First-principles data

At the r2SCAN level, CdZnO2 (P21) shows a ⟨V_Bader⟩(Cd) of 14.4 Å^3, a ⟨V_Bader⟩(Zn) of 10.5 Å^3 and a ⟨V_Bader⟩(O) of 12.6 Å^3.
At the r²SCAN+U level, Pd2NiAgO6 (C2/m) shows a ⟨V_Bader⟩(Ag) of 20.8 Å^3, a ⟨V_Bader⟩(Ni) of 7.9 Å^3, a ⟨V_Bader⟩(Pd) of 11.2 Å^3 and a ⟨V_Bader⟩(O) of 12.8 Å^3.
According to r2SCAN, HfCrCuS4 (Imma) has a ⟨V_Bader⟩(Cu) of 13.9 Å^3, a ⟨V_Bader⟩(Cr) of 9.9 Å^3, a ⟨V_Bader⟩(Hf) of 12.0 Å^3 and a ⟨V_Bader⟩(S) of 23.7 Å^3.
At the r2SCAN level, Ba6Ni25S27 (Pm-3m) shows a ⟨V_Bader⟩(Ba) of 24.7 Å^3, a ⟨V_Bader⟩(Ni) of 11.6 Å^3 and a ⟨V_Bader⟩(S) of 21.1 Å^3.
At the r²SCAN+rVV10 level, AsS5F (P1) shows a ⟨V_Bader⟩(As) of 19.3 Å^3, a ⟨V_Bader⟩(S) of 25.1 Å^3 and a ⟨V_Bader⟩(F) of 14.9 Å^3.
At the r2SCAN level, Mg2Pd8Sn (C2/m) shows a ⟨V_Bader⟩(Mg) of 5.5 Å^3, a ⟨V_Bader⟩(Pd) of 18.1 Å^3 and a ⟨V_Bader⟩(Sn) of 15.5 Å^3.
At the r2SCAN level, Cu2Pd5La4 (P2/m) shows a ⟨V_Bader⟩(La) of 21.8 Å^3, a ⟨V_Bader⟩(Pd) of 23.8 Å^3 and a ⟨V_Bader⟩(Cu) of 18.9 Å^3.
At the r2SCAN level, Rh5ZrSc2Si2 (P4/mbm) shows a ⟨V_Bader⟩(Sc) of 10.6 Å^3, a ⟨V_Bader⟩(Zr) of 13.2 Å^3, a ⟨V_Bader⟩(Rh) of 20.2 Å^3 and a ⟨V_Bader⟩(Si) of 11.1 Å^3.
According to r2SCAN, ytterbium orthoaluminate perovskite has a ⟨V_Bader⟩(Yb) of 11.5 Å^3, a ⟨V_Bader⟩(Al) of 3.1 Å^3 and a ⟨V_Bader⟩(O) of 11.7 Å^3.
At the r²SCAN+U+rVV10 level, C4H6Mn2O6 (P21/c) shows a ⟨V_Bader⟩(Mn) of 10.2 Å^3, a ⟨V_Bader⟩(H) of 5.9 Å^3, a ⟨V_Bader⟩(C) of 6.5 Å^3 and a ⟨V_Bader⟩(O) of 14.8 Å^3.
At the r2SCAN level, AlRu6Si5 (Immm) shows a ⟨V_Bader⟩(Ru) of 16.0 Å^3, a ⟨V_Bader⟩(Al) of 4.3 Å^3 and a ⟨V_Bader⟩(Si) of 9.7 Å^3.
According to r2SCAN, GaPdRh2Sc4 (R-3m) has a ⟨V_Bader⟩(Sc) of 10.7 Å^3, a ⟨V_Bader⟩(Rh) of 25.6 Å^3, a ⟨V_Bader⟩(Pd) of 23.4 Å^3 and a ⟨V_Bader⟩(Ga) of 22.2 Å^3.